| crystal | space group | theory | result |
|---|---|---|---|
| CoCrTeO6 | P-31c, trigonal | r²SCAN+U | resistivity–mean free path product along the worst axis 78.2 ×10⁻¹⁶ Ω m²; degree of transport spin polarisation -100 % |
| Tl3CeBi3S8 | R-3m, rhombohedral | r²SCAN+rVV10 | nearest-neighbour bond length d(Ce–S) 2.74 Å; nearest-neighbour bond length d(Bi–S) 2.82 Å; nearest-neighbour bond length d(Tl–S) 3.17 Å |
| LaMgAl3 | I-4m2 | r2SCAN | E_f -0.36 eV/atom |
| Sc6RuGa2 | P-62m, hexagonal | r2SCAN | E_f -0.50 eV/atom |
| BaZnP | C2/m, monoclinic | r²SCAN+rVV10 | Zn quadrupolar coupling constant CQ (absolute value) 43.3 MHz; highest Zn NQR frequency 13.0 MHz; electric field gradient Vzz at P 2.76 ×10²¹ V/m²; electric field gradient asymmetry η at the phosphorus nucleus 0.09 |
| Rh6PdPt | C2/m, monoclinic | r2SCAN | Fermi-level DOS including spin-orbit effects 1.36 per eV per atom |
| Sr2Pt4AuSb3 | P-4m2, tetragonal | r2SCAN | resistivity–mean free path product along the worst axis 30.9 ×10⁻¹⁶ Ω m² |
| Sc4GaGeC2 | P-6m2, hexagonal | r2SCAN | bare Drude plasma energy 4.37 eV; minimum unscreened plasma energy over polarizations 0.32 eV; ħω of the lowest plasmon 13.14 eV; plasmonic figure of merit −ε′/ε″ at 633 nm 0.16; solar absorptance at zero transmittance 47 %; visible light transmittance of a 10 nm film 35 % |